DD-r²SCANH with spin-orbit coupling gives Be3 Te5 Zn2 in C2 an Eg^dir − Eg (DD-r2SCANH) of 0.72 eV.
DD-r²SCANH with spin-orbit coupling gives B3 Cs1 O9 Zn4 in P2/c an Eg^dir − Eg (DD-r2SCANH) of 0.04 eV.
DD-r²SCANH with spin-orbit coupling gives Ge1 O6 Pb2 Ti1 in Fm-3m an Eg^dir − Eg (DD-r2SCANH) of 0.21 eV.
DD-r²SCANH with spin-orbit coupling predicts that sulvanite-type Cu3VTe4 in P-43m has an Eg^dir − Eg (DD-r2SCANH) of 0.34 eV.
DD-r²SCANH predicts that Be1 Mg1 S2 in I-42d has an Eg^dir − Eg (DD-r2SCANH) of 0.00 eV.
DD-r²SCANH with spin-orbit coupling gives delafossite CuAlO2 in R-3m an Eg^dir − Eg (DD-r2SCANH) of 0.45 eV.
DD-r²SCANH with spin-orbit coupling gives In2 Se4 Te1 in I4/m an Eg^dir − Eg (DD-r2SCANH) of 0.15 eV.
DD-r²SCANH with spin-orbit coupling gives Ba3 F5 I1 in P4/nmm an Eg^dir − Eg (DD-r2SCANH) of 0.00 eV.
DD-r²SCANH with spin-orbit coupling predicts that Ca1 Cd1 F6 Rb2 in P4/mbm has an Eg^dir − Eg (DD-r2SCANH) of 0.00 eV.
DD-r²SCANH with spin-orbit coupling predicts that Cu1 Hf1 In1 S4 in Imma has an Eg^dir − Eg (DD-r2SCANH) of 0.00 eV.
DD-r²SCANH with spin-orbit coupling predicts that delafossite CuGaO2 in R-3m has an Eg^dir − Eg (DD-r2SCANH) of 1.29 eV.
DD-r²SCANH predicts that CaAlB3O7 in Cmme has an Eg^dir − Eg (DD-r2SCANH) of 0.00 eV.